Calculated properties

monoclinic B4C4CdMg (space group P2/m, no. 10)
functional: WC
remark: doubtful: it includes the strain energy of another functional's geometry
energy of mixing from MgB2C2 and CdB2C2 in the Pnnm structure: -18.01 meV/atom

monoclinic NaNb2O6Rb (space group Pm, no. 6)
functional: SG4
remark: doubtful: the cell's symmetry or starting geometry may have kept it from a lower structure
mean electron effective mass: 0.42 electron masses

tetragonal Cd3N4W (space group I-42m, no. 121)
functional: r2SCAN
lowest optical phonon at the zone centre (negative if imaginary): 89.64 cm⁻¹

Ge3In2S6 (space group R3m)
functional: r2SCAN
remark: doubtful: it includes the strain energy of another functional's geometry
formation energy: -0.4 eV per atom

hexagonal CsIrTe2 (space group P63/mmc, no. 194)
functional: r2SCAN
volume: 31 Å³ per atom

orthorhombic HfSi2Ta2Zr (space group Fmm2, no. 42)
functional: PBEsol
formation energy: -0.7 eV per atom

rhombohedral CaN2Zr (space group R-3m, no. 166)
functional: TM
calculated smallest direct gap: 1.119 eV

monoclinic Ga2Te5 (space group C2/m, no. 12)
functional: SevenNet-0+D3(BJ) (machine-learned potential)
shear modulus (Hill average): 9.37 GPa
Young's modulus (Hill average): 24.78 GPa
Poisson's ratio (Hill average): 0.322

rhombohedral Ca2LaO6Ta (space group R-3, no. 148)
functional: HSE06
lattice constant a: 5.915 Å
lattice constant c: 14.28 Å
density: 5.710 g/cm³
mean distance to the nearest neighbour: 2.103 Å

YRu2GeSi (space group I4mm)
functional: r2SCAN
remark: without LO-TO splitting
highest zone-center phonon frequency: 398 cm⁻¹

tetragonal IrRh5 (space group P4/mmm, no. 123)
functional: PET-OMAD-S (machine-learned potential)
formation energy: 0.0 eV per atom

ilmenite-type CaO3Pb
functional: LDA
bulk modulus: 123 GPa